DFT results

When Cu(Cd) (site 1 of 6) in Cd8S5SeTe2 (space group #25) (1 out of 16) is calculated with DFT-r2SCAN, the calculated widest gap near the Fermi level is 0.772 eV and the calculated gap between filled and empty levels is 0.000 eV.

We ran vdW-DF-cx on neutral V(Pt) (8-fold site) in NiPt4La (space group #162) (36-atom simulation cell, with respect to the elemental phases) (remark: doubtful: it includes the strain energy of another functional's geometry) and found that its formation energy is 2.56 eV.

We ran DFT-r2SCAN on Al3Zn5La2 (space group #115) and found that its density of states within about 0.4 eV of the Fermi level is 0.416 states/eV per atom.

When CoNi2CuPt (space group C2) is calculated with PET-OMat-S (machine-learned potential), the bulk modulus is 190 GPa.